* HfO2, (001) film, about 10 Å thick: PBEsol calculated Eg 3.51 eV
* Li2O (Fm-3m), (111) surface, 13.4 Å film: r2SCAN EA 0.71 eV
* rhombohedral GeSe (R3m, #160), 2D sheet, 1L: LDA ΔHf -0.06 eV per atom
* titanium chromium antimonide (TiCrSb2) (P-3m1, #164): PBEsol total magnetic moment per atom 0.47 μ_B/atom
* palladium nickel silicide (PdNiSi2) (Pmn2_1, #31), (100) facet, 5.1 Å thick film: PBE (remark: doubtful: it includes the strain energy of another functional's geometry) surface energy 1.49 J m⁻²
* ZrTiSiGe (P21/m), (100) surface, 9.7 Å film: PW91 (remark: doubtful: it includes the strain energy of another functional's geometry) surface energy 1.82 J m⁻²
* scandium indium nitride (Sc2InN3) (C2/m, #12), Vac_N^0 center (site 2 of 4), 24-atom host supercell: PBEsol avg. 1NN radial relaxation around the defect (+ outward, − inward) 0.006 Å, maximum host-atom displacement 0.220 Å
* Pd-Ga compound Pd3Ga (Pm-3m, #221): PBE average volume per atom 15.1 Å^3/atom
* Pt-Rh compound Pt2Rh (P-3m1, #164), (0001) facet, 6.8 Å thick film: WC vacuum work function 5.65 eV
* ordered Ta0.5Nb0.5P (Cm, #8): PBEsol shortest interatomic distance 2.513 Å
* Al5As3GaNP2 (Cm, #8): LDA mixing enthalpy with respect to Cm Ga6NP2As3 and Cm Al6NP2As3 29.05 meV per atom
* Li-Ag-Al compound Li2AgAl (F-43m, #216), Ag_Al^0 center, 32-atom host supercell: PBEsol density of states within about 0.4 eV of the Fermi energy 0.324 states/eV per atom